compound & symmetry & system & theory & remark & highest zone-center phonon frequency [cm⁻¹] & observed \\
\hline
LaTeF & P4/nmm, No. 129 & - & PET-MAD-S 1.6 (machine-learned potential) & without LO-TO splitting & 256 & - \\
Hf2PtS5Se & P3m1 & +1% uniaxial strain along [1-100] & r2SCAN+D3(BJ) & without LO-TO splitting & 335 & - \\
Mo$_{2}$Cr$_{3}$Fe & R-3m, No. 166 & at 4 gigapascals & PET-OMat-S (machine-learned potential) & without LO-TO splitting & 390 & - \\
CuAgIn$_{2}$S$_{2}$Se$_{2}$ & P1, No. 1 & - & DFT (r2SCAN) & without LO-TO splitting & 305 & - \\
V$_{2}$MoCr & Fm-3m, No. 225 & uniaxial [110] strain of -0.75% & HISS & without LO-TO splitting & 339 & - \\
Cu2Sb-type MnAlGe & P4/nmm & +2% biaxial strain in the (110) plane & MACE-MPA-0 (machine-learned potential) & without LO-TO splitting & 275 & - \\
Cs$_{2}$SnBrCl$_{3}$I$_{2}$ & Fmm2, No. 42 & +1% (100) biaxial strain & DFT-PBEsol & without LO-TO splitting & 272 & - \\
HfPdAgAl & F-43m, No. 216 & - & HISS & without LO-TO splitting & 228 & - \\
Zn$_{3}$CoN & P4/mmm, No. 123 & uniaxial [001] strain of +1% & SevenNet-0 (machine-learned potential) & without LO-TO splitting & 625 & - \\
C$_{2}$H$_{3}$AgClN & P2$_{1}$/m, No. 11 & - & r2SCAN+D3(BJ) & without LO-TO splitting & 3119 & - \\
ordered Cd$_{0.5}$Hg$_{0.25}$Zn$_{0.25}$S & R3m, No. 160 & uniaxial [1-100] strain of +2% & DFT-PBEsol & without LO-TO splitting & 319 & - \\
Hf3PdAg2 & P4/mmm & - & DFT-PBEsol & without LO-TO splitting & 136 & - \\
SrSnP$_{2}$O$_{8}$ & C2/m, No. 12 & - & DFT (r2SCAN) & without LO-TO splitting & 1203 & - \\
Ba$_{2}$Cu$_{3}$AgO$_{4}$ & C2/m, No. 12 & - & DFT-PBEsol & without LO-TO splitting & 622 & - \\
ordered Mg$_{0.25}$Hg$_{0.75}$S$_{0.5}$Te$_{0.5}$ & R3m, No. 160 & +2% (0001) biaxial strain & DFT (r2SCAN) & without LO-TO splitting & 268 & - \\
ordered In$_{0.25}$Ga$_{0.75}$P$_{0.75}$As$_{0.25}$ & R3m, No. 160 & - & DFT-PBEsol & without LO-TO splitting & 362 & - \\
ordered CdSe$_{0.25}$Te$_{0.75}$ & Pm, No. 6 & -0.5% (001) biaxial strain & bond-order (force field) & without LO-TO splitting & 210 & - \\
PrSeF & P4/nmm & - & DFT (r2SCAN) & without LO-TO splitting & 304 & - \\
Cd2SeTe & R3m & - & Stillinger-Weber (force field) & without LO-TO splitting & 245 & - \\
Au$_{4}$AgIn & C2/m, No. 12 & - & PET-OMat-S (machine-learned potential) & without LO-TO splitting & 143 & - \\
NbTiCN & R3m & at 7.5 GPa & PET-OMat-S (machine-learned potential) & without LO-TO splitting & 654 & - \\
Kr & Pm-3n & - & rVV10 & without LO-TO splitting & 93 & - \\
rutile SnO$_{2}$ & P4$_{2}$/mnm, No. 136 & uniaxial [110] strain of -0.8% & hybrid DFT (HSE06) & without LO-TO splitting & 784 & unstrained SnO2 (rutile, P42/mnm): highest zone-centre phonon = 782 cm⁻¹ (single crystal, B2g, Raman active) \\
P$_{2}$O$_{2}$Se & I4/mmm, No. 139 & - & SevenNet-0 (machine-learned potential) & without LO-TO splitting & 465 & - \\